First-principles data

ωB97M-V/SMD//B3LYP-D4 gives the cleavage of the Si–O bond by aqueous F⁻ in the Si(OH)2F-OSi(OH)3 cluster model of SiO2 (extra explicit waters: 2, etchant: 1 M, mechanism: associative) (remark: this method missed its lab check) an electronic energy of the reactant complex relative to the separated reactants of -97.6 kJ/mol, an electronic energy of the first transition state relative to the separated reactants (Si-F forms) of -81.7 kJ/mol, an electronic energy of the intermediate relative to the separated reactants (adduct) of -107.7 kJ/mol, an electronic energy of the second transition state relative to the separated reactants (Si-O breaks) of -35.3 kJ/mol and an electronic energy of the product complex relative to the separated reactants of -98.9 kJ/mol.
detailed balance with unit sticking on r2SCAN+rVV10//rev-vdW-DF2 gives Pt(CH3)2(cod) adsorbed on Pt(111) (cod: 1,5-cyclooctadiene) (remark: the same calculation in rev-vdW-DF2 missed its lab check on binding energies) a log10 of the desorption rate constant in s⁻¹ (200 °C) of -9.4, a log10 of the desorption rate constant in s⁻¹ (300 °C) of -4.5 and a log10 of the desorption rate constant in s⁻¹ (400 °C) of -1.0.
ωB97M-V//ωB97X-D3(BJ) predicts that the MoO2F2···SiCl3 pre-reaction complex for gas-phase abstraction leading to MoO2F + SiCl3F (spin doublet) (remark: not checked against measurements) has an enthalpy at 298 K relative to the separated reactants of -8.2 kJ/mol.
harmonic transition-state theory on rev-vdW-DF2 gives the reaction AlCpI2* → AlCpI* + I* on Al/Co-terminated CoAl(110) (remark: this method missed its lab check on barriers; close to its periodic image, so may depend on the cell's size) a log10 of the reaction probability per collision from the gas (300 °C) of 0.0.
r2SCAN with HSE06 band edges gives Ru on Dy's site in Dy2O3 (Ia-3) (on the 8a site with 6 O neighbours at a mean 2.28 Å, in the growth that favours it most, with chemical potentials relative to the elements of 0 eV for Ru and -6.49 eV for Dy) (remark: the guest's 4f shell is frozen; not checked against measurements) a formation energy with Fermi level at valence band top (charge +2) of -3.43 eV, a formation energy with Fermi level at valence band top (charge +1) of -1.30 eV, a formation energy with Fermi level at valence band top (charge 0) of 1.74 eV, a formation energy with Fermi level at valence band top (charge -1) of 5.58 eV, a formation energy with Fermi level at valence band top (charge -2) of 10.80 eV and a formation energy with Fermi level at valence band top (charge -3) of 15.86 eV.
r2SCAN+rVV10 predicts that the band of the torsion of OH bonded to Hf (one mode per cell) at the reacting site before the step O-H* + O-MoO2Cl* → (O)2MoO2* + HCl (earlier: MoO2Cl2 binds at O-H and loses Cl as HCl) on (-111) facet of monoclinic HfO2 hydroxylated to 2.3 terminal and 2.3 bridging OH sites per nm² (supercell cross-section 1.3 nm²) (remark: other bonds also changed, which the equation doesn't show) has a share of the named motion in the band of 72 %.
DFT-r2SCAN gives a nearest-neighbor Al_Ge–N_O pair in hexagonal GeO2 (minimum-energy configuration at every charge state) (remark: the pair may not be bound; the supercell may bias an open shell's anisotropy; not checked against measurements) a lowest principal value of the elastic dipole (positive if it expands the crystal) (charge -1, Fermi level at the valence band top) of -0.7 eV, a middle principal value of the elastic dipole (positive if it expands the crystal) (charge -1, Fermi level at the valence band top) of 0.3 eV and a highest principal value of the elastic dipole (positive if it expands the crystal) (charge -1, Fermi level at the valence band top) of 2.9 eV.
ωB97X-D3(BJ) gives the Rh(CH3O)F5 + CH3OH → Rh(CH3O)2F4 + HF protolysis transition state in the gas phase (spin quartet) a Rh-F distance (breaking bond) of 2.69 Å, a Rh-F Mayer bond order (breaking bond) of 0.14, a H-O distance (breaking bond) of 1.71 Å, a H-O Mayer bond order (breaking bond) of 0.05, a Rh-O distance (forming bond) of 2.91 Å and a Rh-O Mayer bond order (forming bond) of 0.09.
DFT-HSE06 predicts that a vacant O site near the interface of Al-doped HfO2/SiO2 on Si(001) (0.2 Å into the amorphous HfO2 from interface 3, the second interface of SiO2 with HfO2, total charge +1, reaction: H in the O vacancy → the vacancy + H on a nearby anion) (remark: one path at one site in one model; an end point may not be fully relaxed; the path dips below its end; the products have a lower arrangement; not checked against measurements) has a reaction energy (final less initial state) of 1.63 eV.
rev-vdW-DF2 gives an ordered monolayer of the phosphonic acid C12H27O3P (R-PO(OH)2 → RPO3H* + ½ H2, R = dodecyl) on adsorbate-free Ru(0001) surface (3.97 molecules/nm², 1 per cell) a number of gauche bonds in the tails of 0 per cell, a mean number of bonds to the surface of 3 per molecule and a mean bond length from the molecule's O to the surface's Ru of 2.26 Å.
r2SCAN on HSE06 geometries predicts that Cd_Al in AlN (charge 0, spin 1/2, about C3v symmetry, nucleus: Al with 4 N at 1.89 to 1.92 Å, 7.14 Å from the atom with the most spin) has a quadrupole coupling eQVzz/h of ²⁷Al of 2.29 MHz and a net spin on the atom (in its Voronoi cell) of 0.002 electrons.
optB88-vdW//rev-vdW-DF2 gives the surface reaction SiHCl3* → SiHCl2* + Cl* on silicon-terminated NiSi2(111) precovered with 5.2 CH2CHCH2/nm² (cell cross-section 1.15 nm^2) (remark: not checked against measurements; the surface itself rearranges; the layer has a lower arrangement that the search missed; the search may have missed a lower arrangement of the layer) a reaction energy (each species adsorbed separately) of 0.15 eV.
HSE06 on r2SCAN+rVV10 geometries gives hexagonal wurtzite Al0.67Sc0.33N with a cation-site Hf fraction of 4.17% and an anion-site C fraction of 4.17% (fully relaxed, one Al30Sc16Hf2C2N46 SQS, lowest unconstrained polarization switching pathway found for 48 f.u.) a theoretical band gap (at the transition state) of 2.77 eV.
rev-vdW-DF2 predicts that InMe3 on the adsorbate-free Nb(110) surface (molecularly adsorbed at 0.81 per nm²) (remark: at best metastable, as a reacted form is lower in r2SCAN+rVV10) has a shortest bond from adsorbate In to surface Nb of 2.89 Å.
r2SCAN-D4//ωB97X-D3(BJ) predicts that the gas-phase protolysis BBr3 + CH3C(O)OH → BBr2OC(CH3)(O) + HBr has a reaction enthalpy at 298 K of -25.9 kJ/mol.
r2SCAN ΔSCF on HSE06+D3(BJ) geometries gives a Si atom (bonded to 3 O at 1.61 to 1.66 Å and 1 Si at 2.35 Å; 1.3 Å from the defect's centre; 2.0 Å into the amorphous SiO2 from the interface) at an O vacancy (charge 0; 1.8 Å into the amorphous SiO2 from the interface) in a stack of amorphous SiO2 on single-layer MoS2 (remark: atoms' shifts narrowly missed their lab check; one small model of the interface; the frozen core made Si's shifts 12% too large in test molecules) a core-level Si 2p binding-energy shift (relative to the mean line inside the amorphous SiO2 without the defect) of -1.24 eV.
PBEsol + harmonic transition-state theory on rescaled r2SCAN geometries and vibrations gives N migration by the interstitial mechanism in CoSi (P213) (under 1 bar of N2, as if the solution stayed dilute and no compound formed) (remark: not checked against measurements) a log10 of the permeability in atoms/(m s) (100 °C) of -30.7, a log10 of the permeability in atoms/(m s) (400 °C) of -9.1 and a log10 of the permeability in atoms/(m s) (800 °C) of 0.9.
ωB97M-V/SMD//B3LYP-D4 predicts that the aqueous cleavage of the In-As bond of In(OH)2(H2O)-AsH2 (a cluster model of InAs) by acid hydrolysis with H3O⁺ (3 further explicit waters, etchant at 1 mol/L, hydrolysis) (remark: this method missed its lab check; the metal has fewer neighbors than in many solids, so may react far more easily than its film; the metal may hold too few waters; ωB97M-V's barriers on metals are below measured ones) has a gas-phase electronic part of the Gibbs energy barrier at 25 °C of 158.2 kJ/mol, a continuum solvation part of the Gibbs energy barrier at 25 °C of -39.3 kJ/mol, a thermal enthalpy part of the Gibbs energy barrier at 25 °C of -1.0 kJ/mol and an entropic (-TΔS) part of the Gibbs energy barrier at 25 °C of 1.9 kJ/mol.
DD-PBE0 on HSE06 geometries gives a nearest-neighbor Ta_Zr–Y_Zr pair in baddeleyite (ZrO2) (charge -1, spin 1/2, about C1 symmetry, nucleus: Zr with 7 O at 2.07 to 2.26 Å, 3.46 Å from the atom with the most spin) (remark: hardly checked against measurements for such a metal; the isotropic part is numerically unsure by about 3 MHz; the isotropic part lacks core polarization) an isotropic ⁹¹Zr hyperfine coupling a of -4.85 MHz.
r2SCAN ΔSCF on HSE06+D3(BJ) geometries gives a Hf atom (bonded to 5 O at 1.90 to 2.12 Å; 2.2 Å from the defect's centre; 5.2 Å into the amorphous HfO2 from the interface) at an O vacancy (charge +2; 3.1 Å into the amorphous HfO2 from the interface) in a stack of amorphous HfO2 on single-layer MoS2 (remark: atoms' shifts narrowly missed their lab check; one small model of the interface; the frozen core made Hf's shifts 21% too large in test molecules) a core-level Hf 4f binding-energy shift (relative to the mean line inside the amorphous HfO2 without the defect) of 0.66 eV.
DFT-r2SCAN predicts that N at the Σ3 (112)[1-10] symmetric tilt grain boundary in fcc Ir (interstitial, 5.52 solute atoms per nm²) (remark: the solute changed the boundary's structure) has a shortest N-Ir distance of 1.94 Å, a Bader charge of the N solute of -0.88 e and an expansion normal to the boundary, relative to the clean one of 0.29 Å.
RPBE//r2SCAN+rVV10 gives the etch step NF3(g) → F (on 1 Si) + NF2 (on 1 Ge) (NF3 breaking its N-F bond) on bare p(2×2)-reconstructed Si0.5Ge0.5(100) with buckled dimers (supercell cross-section 1.22 nm²) (remark: not checked against measurements; one random arrangement of the alloy) an activation barrier (from the adsorbed state) of 0.02 eV, a transition-state energy (relative to the separated reactants) of 0.32 eV, a reverse barrier of 3.58 eV and an overall barrier (largest rise from any state to a later one) of 0.32 eV.
collision-limit rate theory on PBE0-D3(BJ)//ωB97X-D3(BJ) gives the gas-phase conversion of TaH3Cl2 to TaH4Cl via protonolysis by H2 with release of HCl (remark: the same calculation in ωB97M-V missed its lab check on rates; no saddle was found, and the real rate may be far lower) a log10 of an upper bound on the rate constant in cm³ molecule⁻¹ s⁻¹ (100 °C, high-pressure limit) of -35.4, a log10 of an upper bound on the rate constant in cm³ molecule⁻¹ s⁻¹ (200 °C, high-pressure limit) of -29.5, a log10 of an upper bound on the rate constant in cm³ molecule⁻¹ s⁻¹ (300 °C, high-pressure limit) of -25.7 and a log10 of an upper bound on the rate constant in cm³ molecule⁻¹ s⁻¹ (400 °C, high-pressure limit) of -23.0.
rev-vdW-DF2 on r2SCAN+rVV10 geometries predicts that a single Ta atom on unsupported pristine trigonal-prismatic (1H) monolayer WSe2 at 4% equibiaxial tensile strain (remark: not checked against measurements; may not be converged; a trap on the path costs more to leave) has a barrier to pass through the sheet from where it lands of 0.83 eV.
DFT-r2SCAN predicts that C on O's site in HfZrO4 (Pc) (on the O site with 2 Hf + 2 Zr neighbours at a mean 2.19 Å, net spin 1 μB at charge -1 and 0 μB at charge -2) (remark: one charge is never the lowest (negative U)) has a mass-weighted displacement ΔQ between the charge states (-1/-2) of 2.57 amu^½ Å and a largest displacement of an atom between the charge states (-1/-2) of 0.10 Å.
r2SCAN with semicore states predicts that an O atom (bonded to 2 In, 1 Ga and 1 Zn at 1.90 to 2.28 Å) (the lower in coupling of 2 such) in a-In–Ga–Zn–O with cation ratio In:Ga:Zn = 3:2:1 (pristine structure from quench run 5) (remark: such values missed their lab check; a learned potential made the glass) has a quadrupole coupling C_Q of ¹⁷O of -3.03 MHz.
rev-vdW-DF2 gives the reaction NiCp2* → Ni(Cp)* + (Cp)* on Ni/Si-terminated NiSi(111) precovered with 2.6 N(CH3)2 per nm² (cell cross-section 1.54 nm^2) (remark: this method missed its lab check on clean surfaces' barriers; any barrier to entering the layer is left out; only an estimate, as no saddle converged) an energy of the transition state relative to the gas-phase reactant of 0.21 eV.
DFT-r2SCAN gives an In atom (bonded to 5 O; to 6 O without the defect; 2.33 Å from the defect) at an O vacancy (charge +2; the missing O was bonded to 2 In and 2 Zn; nearest metals Zn at 2.3 Å, In at 2.3 Å, In at 2.3 Å, Zn at 2.8 Å and Zn at 3.2 Å) in a-In–Ga–Zn–O with cation ratio In:Ga:Zn = 1:1:2 (remark: such values missed their lab check, which had only other elements; a learned potential made the glass) a quadrupole coupling C_Q of ¹¹⁵In of 248 MHz and a field-gradient asymmetry η of 0.37.
DD-PBE0 on HSE06 geometries gives Zn_C in diamond (C) (charge 0, spin 1, about C2v symmetry, nucleus: C with 3 C at 1.48 to 1.51 Å and 1 Zn at 1.78 Å, 2.94 Å from the atom with the most spin, mean of 2 alike) an isotropic ¹³C hyperfine coupling a of 7.37 MHz, an axial ¹³C hyperfine coupling b (A∥ = a + 2b) of 8.07 MHz and a net spin on the atom (in its Voronoi cell) of 0.132 electrons.
r2SCAN+rVV10 gives an m-Hf0.5Zr0.5O2 (001) slab in vacuum (P21/c, 6 cation layers) (layer-ordered Hf/Zr, (2×1) surface cell, no adsorbates, 1 Be on Hf sites with 1 O vacancy per 53 Å² cell, dopants one cation layer below the surface on the face with the lower pre-doping vacuum level) (remark: not checked against measurements) a mean change on doping in the bond vectors of cation layer 1 (counted from the face with the higher vacuum level before doping) of 0.05 Å, a mean change on doping in the bond vectors of cation layer 2 (counted from the face with the higher vacuum level before doping) of 0.06 Å, a mean change on doping in the bond vectors of cation layer 3 (counted from the face with the higher vacuum level before doping) of 0.10 Å, a mean change on doping in the bond vectors of cation layer 4 (counted from the face with the higher vacuum level before doping) of 0.23 Å, a mean change on doping in the bond vectors of cation layer 5 (counted from the face with the higher vacuum level before doping) of 0.73 Å and a mean change on doping in the bond vectors of cation layer 6 (counted from the face with the higher vacuum level before doping) of 0.75 Å.
PBEsol ΔSCF on r2SCAN+rVV10 geometries predicts that a surface Ta atom (bonded to 5 N, and to O of the adsorbate; 0.5 Å below the adsorbate-free surface's top heavy atom) beside reacted SOCl2 (split into OS (on Ta) and 2 × Cl (on Ta)) on bare cubic TaN(100), distorted (coverage 0.65 per nm²) (remark: its lab check passed, but had no case like this; the thin slab distorts; the surface is metastable, as it has a lower form; the slab is probably too thin, so it may be 0.4 eV off; its calibration, in a metal, may not carry over; other products may be lower) has a core-level Ta 4f7/2 binding energy (from the Fermi level, calibrated to one measured line) of 23.88 eV.
rev-vdW-DF2 gives interstitial H inside the layer in free-standing monolayer 1T-HfSe2 (remark: depends on the cell's size; the same atoms are lower as another defect; not checked against measurements) a binding energy of the free neutral atom to the sheet (positive if bound) of 1.37 eV.